Computed values

[r²SCAN] 2H-tungsten(IV) sulfide (P63/mmc, hexagonal), C–vacancy defect pair (C_{S}–v_{S}), 2H, lattice at experimental values, defect charge -1, symmetry Cs, approximately C3v: mean distance from C to 3 W neighbours (for the defect's C) = 1.969 Å, net spin moment = 1 μB